Simulation summary

crystal	space group	case	theory	remark	result
amorphous In-Zn mixed oxide with a molar In-to-Zn ratio of 2:1	-	H on metal at an O vacancy holding one H (charge +1)	HSE06 on r2SCAN geometries	such values missed their lab check, which had only other elements; a learned potential made the glass; some sites aren't minima in HSE06; some sites include a lasting rearrangement of the glass	absolute ²H quadrupole coupling constant C_Q, averaged over 24 sites 0.054 MHz; min abs(C_Q) for ²H over 24 sites 0.023 MHz; max abs(C_Q) for ²H over 24 sites 0.086 MHz; ²H C_Q magnitude std. dev. (1σ, 24 sites) 0.014 MHz; size of the quadrupole coupling C_Q of ²H, mean over the 15 sites where it's bonded to 2 In 0.054 MHz; mean abs(C_Q) of ²H over 3 sites coordinated by 2 In and 1 Zn 0.039 MHz
the reaction MoI4* → MoI3* + I* on Si-terminated Mo3Si(110) precovered with 7.4 CH3 per nm²	-	1.35 nm² cell	r2SCAN+rVV10//rev-vdW-DF2	the same calculation in rev-vdW-DF2 missed its lab check on clean surfaces' barriers; the layer has a lower arrangement that the search missed; the layer rearranges into a higher form than its reference, and a lower one may exist; any barrier to entering the layer is left out; only an estimate, as no saddle converged	TS energy vs. gas-phase reactant -0.26 eV
clean Rh(111) surface	-	surface Rh atom (bonded to 9 Rh, and to Cl of the adsorbate; level with the adsorbate-free surface's top heavy atom; one of 4 alike) beside the adsorbed product of the step WCl5 → WCl4* + Cl*, θ = 1.01 nm⁻²	PBEsol ΔSCF on r2SCAN+rVV10 geometries	its lab check passed, but had no case like this; the product may have lower forms	Rh 3d5/2 binding energy (referenced to the Fermi level, calibrated to one measured line) 306.90 eV; Rh 3d5/2 binding energy shift relative to the substrate peak -0.32 eV
α-cristobalite SiO2(101) with 4.9 single silanols per nm²	-	reaction O-SiH3* + Me2NNH2 → O-SiH2(NHNMe2)* + H2 (co-reactant's ligand exchange; following O-H* + SiH3(NiPr2) → O-SiH3* + HNiPr2; the grafted Si is bonded to one O of the surface), 1.63 nm² cell	transition-state theory on HSE06-D3(BJ)//r2SCAN+rVV10 with a ωB97M-V cluster correction	r2SCAN+rVV10 missed its lab check on barriers	log_10 k(300 °C) for barrier crossing by the adsorbed reactant (k in s⁻¹) -2.4; log_10 k(400 °C) for barrier crossing by the adsorbed reactant (k in s⁻¹) -0.4
a-InGaZnO₄ model prepared by cooling at 3 K/ps	-	nearest metal to an H on metal at an O vacancy holding one H (charge +1)	LAK on r2SCAN geometries	such values missed their lab check; a learned potential made the glass; some sites include a lasting rearrangement of the glass	⁶⁷Zn nuclear quadrupole coupling constant C_Q (mean absolute value, 9 sites with Zn in that position) 22.7 MHz; min abs(C_Q) of ⁶⁷Zn over 9 sites where the atom is Zn 9.7 MHz; maximum magnitude of the ⁶⁷Zn quadrupolar coupling constant C_Q over 9 sites where that atom is Zn 30.2 MHz; ⁶⁷Zn C_Q magnitude std. dev. (1σ, 9 Zn sites) 6.3 MHz; ⁷¹Ga QCC magnitude (C_Q), avg. of 10 sites where the metal is Ga 16.2 MHz; lowest absolute value of e²qQ/h (C_Q) for ⁷¹Ga among 10 such sites occupied by gallium 10.0 MHz
Ru	P63/mmc	ordered alloy with As on 1 of 16 Ru sites, neutral Ru15As cell of symmetry P-6m2, in tension along [0001], other stresses relaxed	r2SCAN	run without spin, though a magnetic state lies lower at the highest stress	ε_trans (⊥ load, ⊥ [21̄1̄0]) at ε_axial = +11.1% -2.1 %; ε_trans (⊥ load, ⊥ [21̄1̄0]) at ε_axial = +12.5% -2.4 %; ε_trans (⊥ load, ⊥ [21̄1̄0]) at ε_axial = +15% -2.8 %
hydroxylated monoclinic-phase HfO₂(1̄11) at 2.3 terminal plus 2.3 bridging OH per nm²	-	reaction O-H* + SnI4 → O-SnI3* + HI (first ligand exchange), 1.31 nm² supercell	HSE06-D3(BJ)//r2SCAN+rVV10	-	calculated energy gap of the unreacted thin slab including surface states 5.93 eV; energy of the slab's highest occupied state with respect to vacuum prior to reaction -7.75 eV; slab LUMO energy relative to vacuum before the reaction step -1.82 eV; calculated energy gap of the reacted thin slab including surface states once any gaseous product has left 3.40 eV; highest occupied orbital energy E_HOMO of the reacted slab (vacuum level at zero, any gaseous product desorbed) -7.21 eV; E_LUMO of the reacted slab vs. vacuum (any gas-phase product removed) -3.81 eV
β-Ga₂O₃:Lu (C2/m) with [Lu] = 1.6×10²¹ cm⁻³ (4.17% of the Ga sites)	-	periodically repeated neutral dopants, site with 6 O neighbors and point symmetry m, r2SCAN lattice constants of the pristine host, no SOC	LAK on r2SCAN geometries	not checked against measurements	zone-folding-corrected conduction-band group velocity relative to the undoped band's, at the Fermi level that one electron per dopant would give 1; unfolded CB spectral weight at EF assuming 1 e⁻ per dopant 96 %; projection of the conduction band onto Lu atoms at the Fermi energy for one electron per dopant atom 0.8 %; conduction-band character from the original atom on the dopant site before substitution, at the one-electron-per-dopant Fermi level 2.1 %
P42/nmc-phase HfO₂ whose cation sites are 12.5% Y and whose O sites are 3.12% vacant, the vacancies compensating the dopant	-	epitaxially strained to the (001) plane of the polar phase at +2% biaxial strain, in its own lowest-energy orientation, single Hf₂₈Y₄O₆₂ SQS	r2SCAN	not checked against measurements; the tetragonal cell is distorted, and is tetragonal only on average	smallest pseudocubic lattice constant 5.092 Å; intermediate-length cell edge in the pseudocubic setting 5.170 Å; longest pseudocubic axis 5.367 Å
amorphous Ga-Zn oxide (Ga:Zn = 1:1)	-	O atom (bonded to 2 Ga and 1 Zn; 3.48 Å from the defect) at an O vacancy holding one H (charge +1; as H on metal; the missing O was bonded to 2 Ga and 1 Zn; nearest metals Ga at 1.8 Å, Ga at 2.7 Å, Zn at 3.0 Å, Zn at 3.5 Å and Ga at 3.6 Å)	LAK on r2SCAN geometries	such values missed their lab check; a learned potential made the glass	oxygen-17 quadrupolar coupling C_Q 4.90 MHz
formation of [V(C₆H₄O₂)(H₂O)₄]⁺ from [V(H₂O)₆]³⁺ and C₆H₄O₂²⁻ in aqueous solution with release of 2 H₂O	-	ligand, in any protonation state: catecholate	PBE0-D3(BJ)/SMD//B3LYP-D4 with no outer waters	the same calculation in ωB97M-V/SMD missed its lab check; the method's mean absolute error on like measurements is 10.0 log units	log10 of the association constant at 25 °C 45.7
α-aluminum(III) oxide	-	pair made of substitutional Cl on the O site and substitutional La on the Al site, charge 0, spin 1/2, about C1 symmetry, nucleus: Al with 5 O at 1.79 to 1.95 Å and 1 Cl at 2.25 Å, 3.4 Å from the atom with the most spin	DD-PBE0 on HSE06 geometries	this charge is never the stable one	local spin population from Voronoi analysis 0.013 electrons
amorphous Ga-Zn mixed oxide with a molar Ga-to-Zn ratio of 1:2	-	O atom (neighbours Ga at 1.94 Å (which has 4 O), Zn at 1.99 Å (4 O), Zn at 2.04 Å (3 O), Ga at 2.10 Å (5 O); 2.61 Å from the defect) at interstitial H (charge -1; as H on metal; nearest metals Zn at 1.6 Å, Zn at 1.7 Å, Ga at 2.5 Å, Zn at 2.9 Å and Zn at 2.9 Å)	LAK on r2SCAN geometries	such values missed their lab check; a learned potential made the glass; usually not the lowest form at this charge; includes a lasting rearrangement of the glass	oxygen-17 quadrupolar coupling C_Q -2.29 MHz; asymmetry parameter of the nuclear quadrupole interaction 0.31
CO on GaN(0001) with one in four top Ga atoms left bare and the other three H-capped	-	adsorbed without dissociation, 0.95/nm²	r2SCAN+rVV10	the slab has an unscreened polarization field	shortest C(adsorbate)-Ga(surface) bond length 2.23 Å; maximum change in C–O bond length upon adsorption -0.007 Å
bare (0001) face of beta-Si₃N₄	-	N atom (bonded to C and W) of intact adsorbed W(NtBu)2(NMe2)2, θ = 0.67 nm⁻²	r2SCAN ΔSCF on r2SCAN+rVV10 geometries	not checked against measurements; the surface is metastable, as it has a lower form; partly dissociated, with a bond stretched by over 18%	initial-state part of the N 1s shift (relative to N bonded to C and W in gaseous W(NtBu)2(NMe2)2) 2.62 eV
polar orthorhombic (Pca21) HfO2 with La on 3.12% of the cation sites, Y on 3.12% of the cation sites and compensating vacancies on 1.56% of the O sites	-	stress-free, one quasi-random Hf30LaYO63 cell, uniform polarization reversal with the polar and spacer layers swapping roles	LDA	the same calculation in r2SCAN+rVV10 missed its lab check; another path to the same state is lower; real films switch at far lower fields	ideal coercive field from the steepest point of the switching energy profile, forward 21.5 MV/cm; homogeneous-switching coercive field from the path's steepest slope, backward 16.7 MV/cm
hexafluoroacetylacetone (enol) adsorbed on fluorinated bixbyite In2O3(111), with 3.4 bridging F per nm²	-	adsorbed without dissociation, 0.56/nm²	ωB97M-V//r2SCAN+rVV10	not checked against measurements; at best metastable, as a reacted form is lower in r2SCAN+rVV10; a bond of the surface opens	adsorption energy, negative when adsorption is favourable -1.65 eV
O vacancy near the o-HfO₂(100)/a-SiO₂ interface	-	5.7 Å deep in the a-SiO₂ layer measured from interface 1, bonded to 2 Si	HISS	one site in one model; shallow levels aren't counted; includes a wider rearrangement of the stack	lowest-energy charge state with the Fermi level at the valence-band maximum of orthorhombic HfO₂ 2 e; thermodynamically stable charge state at EF = E_CBM of orthorhombic HfO₂ -2 e
amorphous In-Ga-Zn oxide (In:Ga:Zn = 3:1:1)	-	Ga atom (bonded to 4 O; 3.92 Å from the defect) at an O vacancy (charge 0; the missing O was bonded to 4 In; nearest metals In at 1.8 Å, In at 2.1 Å, In at 2.4 Å, In at 2.6 Å and In at 3.8 Å)	LAK on r2SCAN geometries	such values missed their lab check; a learned potential made the glass; the sign means little, as η is near 1	C_Q(⁷¹Ga) -22.5 MHz
splitting of the adsorbed amidinate complex Al(N(CH₃)₂)(Me-amd) into Al(Me-amd) and N(CH₃)₂ adsorbates on RuAl(110) terminated by aluminum and ruthenium	-	Me-amd: N,N'-dimethylacetamidinate	r2SCAN+rVV10//rev-vdW-DF2	this method puts whole depositions too far uphill; the slab's lower magnetic state isn't used	ΔrE for separately adsorbed species 0.49 eV
amorphous In-Zn mixed oxide with a molar In-to-Zn ratio of 1:2	-	O atom (bonded to 2 In and 2 Zn at 2.02 to 2.15 Å), pristine structure from quench run 5	LAK on r2SCAN geometries	such values missed their lab check; a learned potential made the glass	oxygen-17 quadrupolar coupling C_Q -2.01 MHz
H-transfer step from adsorbed CH₂CHCO to the Ni(111) surface, CH₂CHCO* → CHCHCO* + H*	-	-	harmonic transition-state theory on RPBE//rev-vdW-DF2	-	lg(k_fwd/s⁻¹) at 200 °C 8.8; lg(k_fwd/s⁻¹) at 300 °C 9.6; lg(k_fwd/s⁻¹) at 400 °C 10.2; log₁₀(k_−1/s⁻¹), reverse step, per site with θ = 1 for each reacting adsorbate, T = 300 °C 8.0
wolfram	Im3̄m, cubic	diffusion of the Pt_W-V_W complex, path: the lowest for long-range travel	PBEsol	-	E_mig 1.74 eV
the aqueous cleavage of the Ge-O bond of GeH3-OH by water	-	3 further explicit waters, in pure water, associative path	ωB97M-V/SMD//B3LYP-D4	this method missed its lab check; the change with temperature is unreliable	overall free-energy barrier ΔG‡ (80 °C, largest climb from the reactants or any earlier minimum) 108.0 kJ mol⁻¹; log10 of the pseudo-first-order Eyring rate constant per bond in s⁻¹ at 80 °C in pure water -3.1; overall free-energy barrier ΔG‡ (160 °C, largest climb from the reactants or any earlier minimum) 120.2 kJ mol⁻¹; log10 of the pseudo-first-order Eyring rate constant per bond in s⁻¹ at 160 °C in pure water -1.5